First-principles data

Calculations on ZrN on 1.8 nm HfO2 and 0.7 nm SiO2, cap plane with 1 Zr, oxygen plane with 3 vacant, contact plane with 4 vacant with DFT-PBE yield a work of separation (WoS) of 8.85 J/m^2.

With r2SCAN+rVV10, we obtain for cubic Pb2MgWO6 (#225) an electron effective mass of 1.25 m_0.

With DFT-r2SCAN, we obtain for tetragonal ThRu2As2 (#139) a ρ_calc of 10.70 g cm⁻³, a decomposition energy ΔEd (compound minus competing phases) of 78 meV per atom, an energy of cohesion of 5.61 eV atom⁻¹ and a DOS at EF of 0.54 per eV per atom.

With a search for surface states (r2SCAN+rVV10), we obtain for monoclinic La3AsS3 (#5) a theoretical total extent of surface states into the band gap of 0.00 eV, a theoretical intrusion of filled surface bands into the bulk gap of 0.00 eV and a theoretical intrusion of empty surface bands into the bulk gap of 0.00 eV.

Calculations on B2 HfPt with DFT-r2SCAN yield a ρ_calc of 17.03 g cm⁻³, a decomposition energy ΔEd (compound minus competing phases) of 212 meV per atom, an energy of cohesion of 7.03 eV atom⁻¹ and a DOS at EF of 0.71 per eV per atom.

With DFT-r2SCAN, we obtain for TaRh2B (Pnma) a net magnetization of 0.0 Bohr magnetons per atom.

With DFT-r2SCAN, we obtain for Li2Al3AsO8 (R-3m) a ΔHf of -2.6 eV atom⁻¹.

Calculations on a layer of sphalerite-structure GaInN2 20 micrometres thick containing 5 × 10¹⁵ dopants per cubic centimetre with DFT-PBEsol yield a formation enthalpy from the binaries of 55.7 meV per atom.

Calculations on tetragonal GeO2 with r2SCAN+rVV10 yield a ρ_calc of 6.26 g cm⁻³ and an energy of cohesion of 5.16 eV atom⁻¹. Measurements on it find a density of 6.2777 g/cm³ (rutile, 298 K, X-ray density) and a cohesive energy of 340.9 kcal/mol (rutile).

Calculations on the (100) face of orthorhombic Pd4P (#65) with DFT-r2SCAN yield an E_surf of 1.4 J/m^2.

With r2SCAN+rVV10, we obtain for monoclinic AcAlN2 (#14) a ΔHf of -1.5 eV atom⁻¹.

With DFT-PBE, we obtain for a surface of Br–Si–NH–Si–Cl dimers strained by +1.5% a strain plus steric repulsion energy of 0.63 eV per dimer and an ionization energy of 5.15 eV.

Calculations on tetragonal ScNi4Zn2 (#136) with DFT-r2SCAN yield a ΔHf of -0.2 eV atom⁻¹.

Calculations on the (0001) face of rhombohedral ZrNCl (#166) with band alignment in G0W0 (on r2SCAN's bands) yield an ionisation potential of the most stable crystal face from one-shot GW of 7.63 eV and an EA (G0W0) of 4.58 eV.

With DFT-r2SCAN, we obtain for Sr2MnIrSi2 (P-4m2) a ΔHf of -0.6 eV atom⁻¹.

Calculations on the Ba dopant in GaN with HSE06 with charge correction, and PBE+U band edges corrected to HSE06 yield a defect level (VBM = 0) of 1.314 eV and a PL energy of 1.50 eV.